First-principles data

SnGa2O4(100) surface [Ama2], SnO termination above O, from the bulk band edges / HSE06 hybrid DFT / ionization potential 6.84 eV